DFT results

Compound, Space group, Theory, Remark, Formation energy [eV per atom]
trigonal Hf3PtSe8, "P-3m1, no. 164", LDA, doubtful: it includes the strain energy of another functional's geometry, -1.1